Task: estimate the r²SCAN result for TbCoNiSi6 (Cmcm).
Answer: volume 15.2 Å³/atom

Task: estimate the optB86b-vdW result for HfTaSe4 (P2/m).
Answer: volume 23.1 Å³/atom

Q: What does r²SCAN give for SrAl2Si2O8 (P-3)?
A: The volume is 13.7 Å³/atom.

Task: estimate the HSE result for TlRbSb<sub>2</sub>Te<sub>4</sub> (#166).
Answer: volume 35.6 Å³/atom

Task: estimate the r²SCAN+rVV10 result for Be<sub>5</sub>LiKF<sub>12</sub> (#4).
Answer: volume 14.4 Å³/atom

Task: estimate the r²SCAN result for Pt2CdGa (P4/mmm).
Answer: volume 15.9 Å³/atom

Q: What does r²SCAN+rVV10 give for Ti2MoCd (Cmmm)?
A: The volume is 17.1 Å³/atom.

Q: What does r²SCAN give for Zn<sub>2</sub>Ge<sub>3</sub>P<sub>4</sub> (#141)?
A: The volume is 20.3 Å³/atom.

Task: estimate the r²SCAN result for GaIrY (#62).
Answer: volume 18.9 Å³/atom

Task: estimate the r²SCAN result for Al<sub>2</sub>V<sub>5</sub>H<sub>3</sub> (#166).
Answer: volume 10.2 Å³/atom

Q: What does r²SCAN+rVV10 give for HgSr<sub>2</sub>As<sub>2</sub> (#59)?
A: The volume is 28.4 Å³/atom.

Q: What does r²SCAN give for SrMg3Tl (I4mm)?
A: The volume is 28.9 Å³/atom.